First-principles data

otherwise clean GaSb(110), reaction Al(CH3)2* → AlCH3* + CH3* (decomposition of an adsorbed fragment; the group's CH3 moves to a surface Ga atom that is bonded to its site, and its Al atom bonds to a surface Ga atom that is bonded to its site) at two bonded surface atoms (Ga-CH3 and Sb-Al(CH3)2), 1.58 nm² cell by r2SCAN+rVV10 (remark: the surface rearranged as it relaxed) -> C-Ga distance at the transition state (a bond that the reaction forms) 2.04 Å, Al-Ga distance at the transition state (a bond that the reaction forms) 2.67 Å, Al-C distance at the transition state (a bond that the reaction breaks) 2.70 Å, lower bound on the transition state's imaginary frequency 77 cm-1